DFT results

Compound	Symmetry	Case	Theory	Result
CrB-type tantalum monoboride	-	-0.75% axial strain in the [001] direction	DFT (r2SCAN)	lowest q = 0 optical phonon frequency ν_opt (minus sign if imaginary) 168.6 cm^-1
rhombohedral MgAsO₃	R-3, no. 148	-	DFT (r2SCAN)	density 4.650 g/cc; average nearest-neighbor distance 1.913 Å; unit cell dimension a 5.242 Å; lattice parameter c 13.25 Å; average distance from the As site to its 6 nearest neighbors 2.000 Å
monoclinic SbP₃S₂Se₄	Cm, no. 8	-	r2SCAN+D3(BJ)	ω_max(Γ) of the simulation cell 484.9 cm^-1
monoclinic ZrTiGeSi₃	C2, no. 5	-	optB88-vdW	mean density of states in a window of roughly ±0.2 eV centred on EF 0.359 states/eV per atom
tetragonal RbNaMg₂P₂	P4mm, no. 99	-	optB88-vdW	average electron effective mass 0.19 m_e
tetragonal NiTaO₄	I-4m2, no. 119	-	vdW-DF-cx	mean density of states in a window of roughly ±0.4 eV centred on EF 0.296 states/eV per atom
Nb4S3Se5	P3m1	-	HSE06+D3(BJ)	calculated energy gap 0.00 eV
tetragonal TiMoRu	P4/nmm, no. 129	-	DFT (r2SCAN)	mean density of states in a window of roughly ±0.2 eV centred on EF 0.702 states/eV per atom; directionally averaged bare plasma frequency 4.626 eV; intraband plasma frequency ωp (E ∥ ab) 5.172 eV; free-carrier plasma energy in the c direction 3.269 eV; ρ0λ averaged over transport directions 11.74 10⁻¹⁶ Ω m²; ρλ perpendicular to the c-axis 9.458 10⁻¹⁶ Ω m²